Q: What does LAK give for iridium cobalt silicide (IrCoSi₄) [R3̄m, #166] (at 16 GPa)?
A: The density of states within about 0.4 eV of the Fermi level is 0.276 states/eV per atom.

Task: estimate the DFT-PBEsol result for Lu4CoSn8 [Pmm2].
Answer: density of states within about 0.4 eV of the Fermi level 0.495 states/eV per atom

Task: estimate the DFT (LDA) result for WAl5 [P6322].
Answer: density of states within about 0.4 eV of the Fermi level 0.174 states/eV per atom

Q: What does DFT-PBEsol give for lead oxide (Pb₆O) [P3̄1c, #163] (-3% biaxial strain in the (0001) plane)?
A: The density of states within about 0.4 eV of the Fermi level is 0.427 states/eV per atom and the mean in-plane stress, positive in tension is -2.047 GPa.

Q: What does DFT-PBEsol give for vanadium tungsten nitride (VW₇N₈) [P3m1, #156] (+1.5% uniaxial strain along [0001])?
A: The density of states within about 0.4 eV of the Fermi level is 0.438 states/eV per atom, the energy relative to the unstrained cell is 4.274 meV/atom and the uniaxial stress, positive in tension is 9.330 GPa.

Q: What does DFT-PBEsol give for CoAl [P-3m1] (on the lattice of CoFe)?
A: The density of states within about 0.4 eV of the Fermi level is 0.794 states/eV per atom and the largest spin moment on one atom is 0.971 μB.

Q: What does DFT-PBE give for tungsten hafnium silicide (W₃Hf₂Si₁₀) [C2/m, #12]?
A: The density of states within about 0.4 eV of the Fermi level is 0.268 states/eV per atom.

Q: What does DFT (LDA) give for SnSi11 [C222]?
A: The density of states within about 0.4 eV of the Fermi level is 0.368 states/eV per atom.

Q: What does GFN1-xTB (tight binding) give for Ge₂SiC [Pmm2, #25] (at 2.5 GPa)?
A: The density of states within about 0.4 eV of the Fermi level is 0.226 states/eV per atom.

Task: estimate the DFT-r2SCAN result for silver copper tin antimonide (Ag₁₀Cu₂Sn₃Sb) [Pm, #6] (+0.8% uniaxial strain along [010]).
Answer: density of states within about 0.4 eV of the Fermi level 0.248 states/eV per atom, energy relative to the unstrained cell 0.276 meV/atom and uniaxial stress, positive in tension 0.548 GPa

Q: What does DFT-PBEsol give for magnesium tin oxide (MgSn₂O₃) [Cmc2₁, #36] (on the lattice of MgZn2O3)?
A: The density of states within about 0.4 eV of the Fermi level is 0.175 states/eV per atom.

Task: estimate the DFT (LDA) result for lanthanum thorium ruthenium boride (LaThRu₆B₄) [P6/mmm, #191] (-3% biaxial strain in the (10-10) plane, other dimensions held).
Answer: density of states within about 0.4 eV of the Fermi level 0.671 states/eV per atom

Task: estimate the DFT-r2SCAN result for SrIrCd4 [Pmma] (+3% biaxial strain in the (001) plane).
Answer: density of states within about 0.4 eV of the Fermi level 0.416 states/eV per atom

Task: estimate the r2SCAN+D3(BJ) result for Sn₂SSe₃ [P6̄m2, #187].
Answer: density of states within about 0.4 eV of the Fermi level 0.308 states/eV per atom

Task: estimate the PBE+D3(BJ) result for TaW₃S₄Se₄ [P3m1, #156].
Answer: density of states within about 0.4 eV of the Fermi level 0.183 states/eV per atom

Task: estimate the DFT-PBEsol result for intermetallic Ti₄CoAl₇ [Pmmm, #47] (remark: not the ground state).
Answer: density of states within about 0.4 eV of the Fermi level 0.684 states/eV per atom, spin polarisation near the Fermi level -7.13 % and largest spin moment on one atom 0.762 μB

Q: What does WC give for Ti2GaAl [Pmm2]?
A: The density of states within about 0.4 eV of the Fermi level is 0.770 states/eV per atom.

Experiment gives Fe0.5Co0.5 (alloy) an ordered moment of 2.9 μB (for Fe, neutron diffraction).
Task: estimate the DFT (LDA) result for intermetallic CoFe [C2/c, #15].
Answer: density of states within about 0.4 eV of the Fermi level 0.729 states/eV per atom, spin polarisation near the Fermi level -59.06 % and largest spin moment on one atom 2.771 μB

Q: What does DFT (LDA) give for intermetallic Ti₂NbW₃Al₁₀ [P4mm, #99] (+1.5% biaxial strain in the (110) plane)?
A: The density of states within about 0.4 eV of the Fermi level is 0.516 states/eV per atom, the energy relative to the unstrained cell is 7.225 meV/atom and the mean in-plane stress, positive in tension is 5.102 GPa.

Q: What does DFT-PBE give for Ta₃Nb₃CN₅ [Cm, #8] (+1.6% biaxial strain in the (001) plane, other dimensions held)?
A: The density of states within about 0.4 eV of the Fermi level is 0.283 states/eV per atom.

Q: What does DFT-r2SCAN give for lutetium lanthanum ruthenium silicide (LuLaRu₆Si₄) [P6/mmm, #191] (-1% biaxial strain in the (0001) plane)?
A: The density of states within about 0.4 eV of the Fermi level is 0.759 states/eV per atom and the mean in-plane stress, positive in tension is -3.011 GPa.

Q: What does DFT-r2SCAN give for Pt8SiGe3 [P-6m2] (at 2.5 GPa)?
A: The density of states within about 0.4 eV of the Fermi level is 0.404 states/eV per atom.

Q: What does DFT (LDA) give for HfZrTi₂Ge₄Si₄ [C222, #21] (-1.5% uniaxial strain along [010])?
A: The density of states within about 0.4 eV of the Fermi level is 0.358 states/eV per atom.

Q: What does DFT-PBEsol give for lithium manganese vanadium fluoride (LiMnVF₆) [P4₂nm, #102] (-0.75% biaxial strain in the (110) plane)?
A: The density of states within about 0.4 eV of the Fermi level is 0.448 states/eV per atom, the spin polarisation near the Fermi level is 100 %, the largest spin moment on one atom is 4.037 μB, the energy relative to the unstrained cell is 0.689 meV/atom and the mean in-plane stress, positive in tension is -1.275 GPa.

Q: What does LDA (VWN) give for cobalt platinum nickel silicide (CoPt₂Ni₃Si₆) [P4mm, #99] (-1% biaxial strain in the (001) plane)?
A: The density of states within about 0.4 eV of the Fermi level is 0.284 states/eV per atom.

Task: estimate the DFT-PBEsol result for Lu2C3 [I-43d] (on the lattice of La2C3).
Answer: density of states within about 0.4 eV of the Fermi level 0.361 states/eV per atom

Task: estimate the optB88-vdW result for titanium cobalt silicide (TiCoSi) [Pnma, #62].
Answer: density of states within about 0.4 eV of the Fermi level 0.810 states/eV per atom

Task: estimate the DFT (LDA) result for gallium silicide (GaSi₁₁) [Cm, #8] (remark: doubtful).
Answer: density of states within about 0.4 eV of the Fermi level 0.306 states/eV per atom

Task: estimate the DFT-PBE result for InB₂As₂P [P3m1, #156].
Answer: density of states within about 0.4 eV of the Fermi level 0.261 states/eV per atom

Task: estimate the DFT (LDA) result for tungsten molybdenum tantalum sulfide (WMoTa₂S₈) [P3m1, #156] (-0.5% biaxial strain in the (0001) plane) (remark: doubtful).
Answer: density of states within about 0.4 eV of the Fermi level 0.319 states/eV per atom

Task: estimate the revTPSS result for titanium vanadium cobalt silicide (TiV₃Co₄Si₄) [Pm, #6] (-1.6% uniaxial strain along [100]).
Answer: density of states within about 0.4 eV of the Fermi level 0.733 states/eV per atom

Task: estimate the PBE+D3 result for zinc silver bismuth oxide (Zn₂AgBiO₄) [Pmc2₁, #26] (+4.5% biaxial strain in the (001) plane).
Answer: density of states within about 0.4 eV of the Fermi level 0.335 states/eV per atom